Calculated properties

We ran r2SCAN on Pd5CuSn4 [P4/mmm] and found that its formation energy is -0.29 eV per atom.
We ran r2SCAN on Mg4MnSTe4 [I-4] and found that its formation energy is -1.07 eV per atom.
When CoRuNi2 [Pm] is calculated with BEEF-vdW (remark: doubtful: it includes the strain energy of another functional's geometry), the formation energy is 0.13 eV per atom.
We ran HSE06 on Nb2Mn3Rh [P63/mmc] and found that its formation energy is 0.71 eV per atom.